Bi₂GeO₅ [Cmc2₁], element: O, temperature: 1200, vacancies: 2 by PET-MAD corrected by r2SCAN, by classical dynamics -> base-10 logarithm of the oxygen tracer diffusivity D* (or its upper bound) at 1200 K and 2% vacancies on the O sublattice, by MD using a DFT-corrected machine-learning potential -7.02 cm²/s, base-10 logarithm of the partial ionic conductivity of oxygen at 1200 K with 2% of O sites unoccupied (value or upper bound) -1.46 log₁₀ of S/cm, Arrhenius activation energy of oxygen diffusivity with 2% of oxygen sites unoccupied from MD simulations using a DFT-corrected machine-learning potential 0.83 eV
LuBi2O4Cl [P4/mmm], element: O, temperature: 1200, vacancies: 2 by PET-MAD corrected by r2SCAN+U, by classical dynamics -> base-10 logarithm of the oxygen tracer diffusivity D* (or its upper bound) at 1200 K and 2% vacancies on the O sublattice, by MD using a DFT-corrected machine-learning potential -6.38 cm²/s, base-10 logarithm of the partial ionic conductivity of oxygen at 1200 K with 2% of O sites unoccupied (value or upper bound) -0.82 log₁₀ of S/cm, Arrhenius activation energy of oxygen diffusivity with 2% of oxygen sites unoccupied from MD simulations using a DFT-corrected machine-learning potential 0.42 eV
PrGaO₃ [R3̄c], element: O, temperature: 1200, vacancies: 2 by PET-OMat corrected by r2SCAN+U, by classical dynamics -> base-10 logarithm of the oxygen tracer diffusivity D* (or its upper bound) at 1200 K and 2% vacancies on the O sublattice, by MD using a DFT-corrected machine-learning potential -6.22 cm²/s, base-10 logarithm of the partial ionic conductivity of oxygen at 1200 K with 2% of O sites unoccupied (value or upper bound) -0.63 log₁₀ of S/cm, Arrhenius activation energy of oxygen diffusivity with 2% of oxygen sites unoccupied from MD simulations using a DFT-corrected machine-learning potential 0.46 eV